Calculated properties

amorphous InGaZnO4 quenched at 3 K/ps, O atom (of a hydroxyl; neighbours In at 2.19 Å (which has 6 O), In at 2.21 Å (6 O), In at 2.26 Å (6 O); H at 1.021 Å; 1.02 Å from the defect) at interstitial H (charge +1; as a hydroxyl; nearest metals Ga at 2.5 Å, Ga at 2.6 Å, In at 2.6 Å, In at 2.7 Å and In at 2.7 Å) by HSE06 on r²SCAN geometries (remark: such values missed their lab check; a learned potential made the glass) => ¹⁷O quadrupole coupling C_Q (eQV_zz/h) -2.72 MHz, electric-field-gradient (EFG) asymmetry η 0.16
amorphous 1:4:1 indium-gallium-zinc oxide, Ga atom (bonded to 4 O; 3.54 Å from the defect) at an O vacancy holding one H (charge -1; as H on metal; the missing O was bonded to 3 Ga; nearest metals Ga at 1.5 Å, Ga at 1.6 Å, Ga at 2.1 Å, Ga at 2.7 Å and Ga at 3.4 Å) by DFT (r2SCAN) (remark: not checked against measurements; a learned potential made the glass; metals trap two of the electrons, and in HSE06 such forms are almost never as stable as charge +1; without the cell's charged background, about 0.2 eV higher per unit of positive charge; with the core hole its sign may differ) => initial-state Ga 1s binding energy relative to the average for gallium in the defect-free film -0.13 eV, initial-state chemical shift of the Ga 1s XPS binding energy from the same atom's defect-free value -0.50 eV